ZrTa2PdZn2 (I4mm) by PET-MAD-S 1.6 (machine-learned potential) (remark: doubtful: the cell and its end members may not have kept one structure) => energy of mixing from Zr3PdZn2 and Ta3PdZn2 in the P4/mmm structure 16.12 meV/atom